| Formula | Symmetry | Theory | Calculated onset above band gap [eV] | Onset of direct absorption at 10 per μm [eV] | Direct absorption at 589 nm [per μm] | Efficiency of an ideal solar cell 0.5 μm thick by direct absorption [%] |
|---|---|---|---|---|---|---|
| AgZn₂InS₄ | #121 | r2SCAN shifted to the HSE06 gap | 0.04 | 3.46 | 0.00 | 17.4 |
| NpTiI6 | P-31m | r2SCAN+U+rVV10 shifted to the HSE06 gap | 0.28 | 2.26 | 0.00 | 15.3 |
| HgInS | #12 | r2SCAN+rVV10 shifted to the HSE06 gap | 0.65 | 1.97 | 15 | 15.1 |
| Li₃ZrV₂S₆ | #12 | r2SCAN shifted to the HSE06 gap | 0.02 | 1.35 | 1.2 | 29.5 |
| Cs₂MoI₂Cl₄ | #139 | r2SCAN+U+rVV10 shifted to the HSE06 gap | 1.90 | 3.27 | 0.14 | 5.8 |
| K₃NaAg₂Sb₂ | #6 | r2SCAN+rVV10 shifted to the HSE06 gap | 0.43 | 2.14 | 7.7 | 18.4 |
| Ba₂SrBi₂ | #36 | r2SCAN+rVV10 shifted to the HSE06 gap | 0.13 | 2.10 | 10 | 29.1 |
| BiIn₂Se₄ | #126 | r2SCAN shifted to the HSE06 gap + SOC | 0.27 | 2.14 | 6.4 | 17.7 |
| Ga2CrPuO8 | Cmmm | r2SCAN shifted to the HSE06 gap | 0.56 | 2.97 | 0.00 | 11.8 |
| Ba₈As₅F | #82 | r2SCAN+rVV10 shifted to the HSE06 gap | 0.10 | 2.23 | 7.5 | 28.7 |
| AgRuF₆ | #148 | r2SCAN shifted to the HSE06 gap | 0.00 | 2.07 | 22 | 19.4 |
| YAgSeS | R-3m | r2SCAN shifted to the HSE06 gap | 0.11 | 2.91 | 0.00 | 11.1 |